* orthorhombic Sb2Se3 (Pnma), Na_Sb defect, 4c Wyckoff site, 6-fold coordinated by selenium at 2.95 Å on average, optimal growth conditions for incorporation, sodium and antimony chemical potentials of -2.28 and -0.71 eV relative to the pure elements: r2SCAN+rVV10 with HSE06 band edges (remark: not checked against measurements) formation energy E_f of the defect with charge 0 for a Fermi level at the top of the valence band 0.81 eV, formation energy E_f of the defect with charge -1 for a Fermi level at the top of the valence band 1.52 eV, formation energy E_f of the defect with charge -2 for a Fermi level at the top of the valence band 1.57 eV, midgap formation energy 0.16 eV
* isolated system of one neutral niobium atom and one neutral osmium atom, ΔE = E_pair − ΣE_atom, lowest electronic state identified: scalar-relativistic PBE0 (remark: not checked against measurements) interaction energy at a separation of 0.8 Å 635.0 eV, interaction energy at a separation of 0.9 Å 374.7 eV, interaction energy at a separation of 1 Å 222.2 eV
* TiF4(PH3) → TiF4 + PH3 (gas phase): PBE0-D3(BJ)//ωB97X-D3(BJ) (remark: not checked against measurements) bond dissociation energy (BDE) at 0 K 0.22 eV
* SiH3⁻ formation from Sn(SiH3)4 by gas-phase DEA with loss of neutral Sn(SiH3)3: B2GP-PLYP-D3(BJ)//ωB97X-D3(BJ) (remark: not checked against measurements) minimum energy thermochemically required for the reaction at 0 K 1.51 eV
* gaseous CrOCl3⁻, triplet, anion of: trichlorooxochromium: B2GP-PLYP-D3(BJ)//ωB97X-D3(BJ) (remark: the singlet is spin-contaminated, so the true gap is probably about twice this) singlet–triplet splitting ΔE_ST (singlet minus triplet, no ZPE) 0.35 eV
* hexagonal 2H-WSe2 (P63/mmc) with W sites 3.12% occupied by Nb (5.0×10²⁰ dopants/cm³), layered bulk, neutral dopants in a periodic supercell, undoped r2SCAN+rVV10 lattice parameters, without SOC: LAK on r2SCAN+rVV10 geometries (remark: not checked against measurements; the sampled k-points may miss some valleys) penetration of the Fermi level into the valence band 0.235 eV, depth of the Fermi level below the CBM 1.402 eV
* AlH2I(a) → AlHI(a) + H(a) on the Mo(110) facet: harmonic transition-state theory on RPBE//rev-vdW-DF2 log10 of the reactive sticking probability at 300 °C 0.0
* tetragonal (P42/nmc) ZrO2 with Ga on 6.25% of the cation sites and compensating vacancies on 1.56% of the O sites, clamped to the polar phase's (111) plane at 0% biaxial strain, in its own lowest orientation, one quasi-random Zr30Ga2O63 cell: DFT-PBEsol (remark: not checked against measurements) min(a_pc, b_pc, c_pc) 5.059 Å, second-longest pseudocubic lattice parameter 5.068 Å, maximum pseudocubic lattice parameter 5.186 Å